compound  system  theory  remark  result
(001)-oriented monoclinic HfO<sub>2</sub> with an aminated surface of 3.8 NH<sub>2</sub> bridges and 3.8 OH bridges per nm²  reaction Ru(tmm)(CO)3 → Ru(tmm)(CO)2* + CO (Ru(tmm)(CO)3 = tricarbonyl(trimethylenemethane)ruthenium), at a gas pressure of 10 Pa, in a 1.06 nm² simulation cell  transition-state theory on r²SCAN+rVV10  this method missed its lab check on sticking probabilities; a lower path may exist; a lower, reacted state exists; the slab has a lower form  Arrhenius activation energy at 250 °C, relative to the adsorbed state 1.64 eV; log10 of the forward prefactor in s⁻¹ at 250 °C, with the adsorbed state as the initial state 13.7; lg(k/s⁻¹) for the reaction starting from the adsorbed state, 250 °C -2.1; log10 of the rate constant of the reverse reaction in s⁻¹ at 250 °C 8.6; log10 of the reactive sticking probability at 250 °C -13.9
a-SiO<sub>2</sub> with a surface OH coverage of 4.1 per nm²  reaction O-H* + AlHMe2 → O-AlHMe* + CH4 (AlHMe2 = hydridodimethylaluminium) at a full inhibitor layer of (dimethylamino)trimethylsilane (bound by SiMe3(NMe2) + H* → SiC3H9* + C2H7N; 2.8 per nm²), at a gas pressure of 10 Pa, in a 1.45 nm² simulation cell  transition-state theory on rev-vdW-DF2//r²SCAN+rVV10  not checked against measurements; one patch of a glass that a learned potential made; the slab has a lower form; with estimated vibrations  Arrhenius activation energy at 250 °C, relative to the adsorbed state 0.70 eV; lg(k/s⁻¹) for the reaction starting from the adsorbed state, 250 °C 6.5; log10 of the rate constant of the reverse reaction in s⁻¹ at 250 °C -7.0; log10 of the reactive sticking probability at 250 °C -8.4